First-principles data

[BEEF-vdW + harmonic transition-state theory on rescaled rev-vdW-DF2 geometries and vibrations] N penetration into Ru(10-10), initial state: most stable surface site, final state: most stable subsurface site down to 2.15 Å, moving atom: the most weakly adsorbed of 3 N per cell (4.3 nm⁻²), others remain adsorbed (remark: not checked against measurements): log₁₀(k/s⁻¹) at 200 °C = -3.5, log₁₀(k/s⁻¹) at 300 °C = -0.6, log₁₀(k/s⁻¹) at 400 °C = 1.4
[r2SCAN+rVV10 + harmonic transition-state theory on rescaled rev-vdW-DF2 geometries and vibrations] F penetration into Ir(111), 1.7 F nm⁻², incorporation from the most stable surface site into the most stable subsurface site (2.15–4.3 Å deep) (remark: not checked against measurements; the saddle leads to a state with a displaced host atom): log₁₀(k/s⁻¹) at 200 °C = -61.0, log₁₀(k/s⁻¹) at 300 °C = -48.2, log₁₀(k/s⁻¹) at 400 °C = -39.3
[BEEF-vdW + harmonic transition-state theory on rescaled rev-vdW-DF2 geometries and vibrations] N penetration into Rh(100), adsorbed nitrogen at 5.2 atoms per nm² (3 per cell), only the most loosely bound atom below the surface, moving from its most favorable site at most 2.15 Å deep to the most favorable one between 2.15 and 4.3 Å deep (remark: not checked against measurements): log₁₀(k/s⁻¹) at 200 °C = -6.2, log₁₀(k/s⁻¹) at 300 °C = -2.9, log₁₀(k/s⁻¹) at 400 °C = -0.5
[r2SCAN+rVV10 + harmonic transition-state theory on rescaled rev-vdW-DF2 geometries and vibrations] Si penetration into Cu(100), 1.7 Si nm⁻², incorporation from the most stable surface site into the most stable subsurface site (2.15–4.3 Å deep) (remark: not checked against measurements; a whole plane shifted sideways, so it may depend on the slab's size; the saddle leads to a state with a displaced host atom): log₁₀(k/s⁻¹) at 200 °C = -18.6, log₁₀(k/s⁻¹) at 300 °C = -13.1, log₁₀(k/s⁻¹) at 400 °C = -9.3
[BEEF-vdW + harmonic transition-state theory on rescaled rev-vdW-DF2 geometries and vibrations] outward diffusion of S at the Al/Rh-terminated RhAl(110) surface, 1.3 S atoms/nm², from its most stable site 2.15 to 4.3 Å deep to that on the surface (remark: not checked against measurements; metastable, as a structure with a displaced host atom lies lower; the saddle leads to a state with a displaced host atom): log₁₀(k/s⁻¹) at 200 °C = 11.9, log₁₀(k/s⁻¹) at 300 °C = 12.1, log₁₀(k/s⁻¹) at 400 °C = 12.2
[rev-vdW-DF2 + harmonic transition-state theory] inward diffusion of N at the ferromagnetic Ni(111) surface, 2.1 N atoms/nm², from its most stable site up to 2.15 Å deep to that 2.15 to 4.3 Å deep (remark: this method missed its lab check): log₁₀(k/s⁻¹) at 200 °C = -8.7, log₁₀(k/s⁻¹) at 300 °C = -5.0, log₁₀(k/s⁻¹) at 400 °C = -2.3
[transition-state theory on r2SCAN+rVV10] non-crystalline Al2SiO5, reaction Si-O + H2 → Si-H + H-O of one molecule with one Si-O bond, at one 1.57 Å bond chosen for a low-energy saddle point, where the Si under attack has 4 O neighbours and the leaving O has 1 Si and 1 Al, its other bond lying at 121° to this one (remark: not checked against measurements; a learned potential made the glass; other bonds change too; the search is unsure in glasses with a metal; the attacked bond doesn't fully break; no tunnelling or back reaction): lg k at 400 °C (rate constant k in s⁻¹, reactant molecule already beside the bond) = 0.5, log10 of the reaction rate per bond in s⁻¹ at 400 °C, in equilibrium with the gas at 1 bar = -6.8, lg k at 900 °C (rate constant k in s⁻¹, reactant molecule already beside the bond) = 5.3, log10 of the reaction rate per bond in s⁻¹ at 900 °C, in equilibrium with the gas at 1 bar = -1.3
[rev-vdW-DF2 + harmonic transition-state theory] inward diffusion of B at the Nb(110) surface, 1.6 B atoms/nm², from its most stable site up to 2.15 Å deep to that 2.15 to 4.3 Å deep (remark: not checked against measurements): log₁₀(k/s⁻¹) at 200 °C = -1.5, log₁₀(k/s⁻¹) at 300 °C = 1.0, log₁₀(k/s⁻¹) at 400 °C = 2.8